DFT results

Rb2HgBrCl3 in Immm by r2SCAN+rVV10 → Hg–Cl nearest-neighbor distance 2.62 Å, Hg–Br nearest-neighbor distance 2.73 Å, Rb–Cl nearest-neighbor distance 3.19 Å
LiMg2Ga in Fm-3m, No. 225 by r2SCAN → Li–Mg nearest-neighbor distance 2.86 Å, Mg–Ga nearest-neighbor distance 2.86 Å
KLiBiCl5 in C2/c, No. 15 by r2SCAN+rVV10 → Li–Cl nearest-neighbor distance 2.33 Å, Bi–Cl nearest-neighbor distance 2.71 Å, K–Cl nearest-neighbor distance 3.06 Å
Tl2Cu2PaS4 in C2/m, No. 12 by r2SCAN → Cu–S nearest-neighbor distance 2.31 Å, Pa–S nearest-neighbor distance 2.71 Å, Tl–S nearest-neighbor distance 3.21 Å
Cu11Ga9 in P2/m by r2SCAN → first-neighbor distance r(Cu–Cu) 2.41 Å, Cu–Ga nearest-neighbor distance 2.42 Å
K2NaLiS2 in Ibam, No. 72 by r2SCAN → Li–S nearest-neighbor distance 2.58 Å, Na–S nearest-neighbor distance 2.74 Å, K–S nearest-neighbor distance 3.19 Å
La4Sb2O in I4/mmm by r2SCAN+rVV10 → La–O nearest-neighbor distance 2.39 Å, La–Sb nearest-neighbor distance 3.28 Å
Mg3P2 in R-3c, No. 167 by r2SCAN → Mg–P nearest-neighbor distance 2.54 Å
SrCaZn10 in Pmmm, No. 47 by r2SCAN → first-neighbor distance r(Zn–Zn) 2.58 Å, Ca–Zn nearest-neighbor distance 3.06 Å, Sr–Zn nearest-neighbor distance 3.15 Å
GdCuIn in P-62m, No. 189 by r2SCAN → Cu–In nearest-neighbor distance 2.77 Å, Gd–Cu nearest-neighbor distance 3.00 Å
Sr2CuFeO6 in P4/mmm, No. 123 by r2SCAN+U → Fe–O nearest-neighbor distance 1.87 Å, Cu–O nearest-neighbor distance 1.92 Å, Sr–O nearest-neighbor distance 2.68 Å
Fr5BrF4 in C2/m, No. 12 by r2SCAN+rVV10 → Fr–F nearest-neighbor distance 2.96 Å, Fr–Br nearest-neighbor distance 3.51 Å
ZnSiP in C2/m, No. 12 by r2SCAN → Si–P nearest-neighbor distance 2.28 Å, Zn–P nearest-neighbor distance 2.33 Å
Rb2AgHg in P21/m, No. 11 by r2SCAN → Ag–Hg nearest-neighbor distance 2.87 Å, Rb–Ag nearest-neighbor distance 3.65 Å
La2Ir2Si2B in C2/m, No. 12 by r2SCAN → Ir–B nearest-neighbor distance 1.96 Å, Ir–Si nearest-neighbor distance 2.40 Å, La–B nearest-neighbor distance 2.84 Å
Sc2Pd3Sn in P-3m1, No. 164 by r2SCAN → Sc–Pd nearest-neighbor distance 2.80 Å, Pd–Sn nearest-neighbor distance 2.82 Å
ZnAl2Cl8 in C2/m, No. 12 by r2SCAN+rVV10 → Al–Cl nearest-neighbor distance 2.09 Å, Zn–Cl nearest-neighbor distance 2.44 Å
La3Pd2Au in R-3c by r2SCAN → Pd–Au nearest-neighbor distance 2.91 Å, La–Pd nearest-neighbor distance 2.99 Å
KLi2Br3 in Immm by r2SCAN+rVV10 → Li–Br nearest-neighbor distance 2.55 Å, K–Br nearest-neighbor distance 3.37 Å
Ag3InZrTe4 in P-43m, No. 215 by r2SCAN+rVV10 → Zr–Te nearest-neighbor distance 2.74 Å, Ag–Te nearest-neighbor distance 2.86 Å, In–Te nearest-neighbor distance 3.09 Å
C36H20F8N4O8 in P-1, No. 2 by r2SCAN+rVV10 → first-neighbor distance r(C–C) 1.38 Å
Ti4CoIn3 in P4/mmm, No. 123 by r2SCAN → Ti–Co nearest-neighbor distance 2.59 Å, first-neighbor distance r(In–In) 2.98 Å, first-neighbor distance r(Ti–Ti) 2.98 Å
CeFe2Al8 in Pbam, No. 55 by r2SCAN → Fe–Al nearest-neighbor distance 2.32 Å, Ce–Al nearest-neighbor distance 3.14 Å
Y3Ni3Si in C2/m, No. 12 by r2SCAN → Ni–Si nearest-neighbor distance 2.27 Å, first-neighbor distance r(Ni–Ni) 2.45 Å, Y–Ni nearest-neighbor distance 2.84 Å
K3NpTi2Te6 in C2/m, No. 12 by r2SCAN+rVV10 → Ti–Te nearest-neighbor distance 2.87 Å, Np–Te nearest-neighbor distance 3.12 Å, K–Te nearest-neighbor distance 3.36 Å
SrZn6 in Pnma, No. 62 by r2SCAN → first-neighbor distance r(Zn–Zn) 2.51 Å, Sr–Zn nearest-neighbor distance 3.06 Å
HfAgGa2 in P4/mmm, No. 123 by r2SCAN → Ag–Ga nearest-neighbor distance 2.87 Å, Hf–Ga nearest-neighbor distance 2.87 Å
U2Pd2In in P4/mbm, No. 127 by r2SCAN → first-neighbor distance r(Pd–Pd) 2.83 Å, U–Pd nearest-neighbor distance 2.88 Å, Pd–In nearest-neighbor distance 3.01 Å
Y2Al2Ge3 in C2/m, No. 12 by r2SCAN → Al–Ge nearest-neighbor distance 2.53 Å, first-neighbor distance r(Ge–Ge) 2.53 Å, Y–Ge nearest-neighbor distance 2.94 Å
LaCuSnS3 in P21/m, No. 11 by r2SCAN → Cu–S nearest-neighbor distance 2.36 Å, Sn–S nearest-neighbor distance 2.58 Å, La–S nearest-neighbor distance 2.92 Å
BaMgAuGa2 in Imm2, No. 44 by r2SCAN → first-neighbor distance r(Ga–Ga) 2.69 Å, Au–Ga nearest-neighbor distance 2.70 Å, Mg–Au nearest-neighbor distance 2.71 Å, Ba–Ga nearest-neighbor distance 3.48 Å
LaYRhPd in F-43m by r2SCAN → La–Pd nearest-neighbor distance 3.07 Å, La–Rh nearest-neighbor distance 3.07 Å, Y–Rh nearest-neighbor distance 3.07 Å